First-principles data

## ZrCuSn [P31m, No. 157], neutral Zr-on-Sn antisite (6-fold site), 27-atom simulation cell
DFT (PBEsol) results
density of states N(E) averaged over approximately E$_F$ ± 0.4 eV: 0.583 states/eV per atom

## ZrTa$_2$Al$_4$ [I4/mmm, No. 139], (1 0 1)-oriented surface, t$_{film}$ = 4.2 Å
PET-OMat-S (machine-learned potential) results
surface energy per unit area: 1.76 J/m^2

## Ti3Ta2NbRu6 [I4mm], neutral Ru vacancy (site 1 of 3), 24-atom cell
r2SCAN+SOC results
density of states N(E) averaged over approximately E$_F$ ± 0.4 eV: 0.692 states/eV per atom

## TaNb$_4$Ru$_5$ [P4/m, No. 83], (1 0 1)-oriented surface, t$_{film}$ = 11.2 Å
HISS results
remark: doubtful: it includes the strain energy of another functional's geometry
surface energy per unit area: 2.87 J/m^2

## CsRb3Sc4S8 [R3m]
HISS results
theoretical energy gap: 3.38 eV

## Ag$_2$In$_2$GeO$_6$ [C2/m, No. 12], substitutional F impurity at the O site (4-fold site), site fraction 1/18
HSE06 hybrid DFT results
remark: doubtful: it includes the strain energy of another functional's geometry
substitution energy E$_{sub}$: -0.03 eV

## Co2Ni3As2, (010) film, about 11 Å thick (on the ordered crystal's own axes)
DFT (PBEsol) results
unit cell dimension a: 5.153 angstrom
b-axis length: 5.595 angstrom
average nearest-neighbor distance: 2.289 angstrom
separation of the outermost nuclei along the surface normal: 10.29 angstrom

## CuAlF6 [R-3], (11-20) surface, 9.7 Å film
SOGGA results
max. atomic spin moment m$_s$: 1.094 μB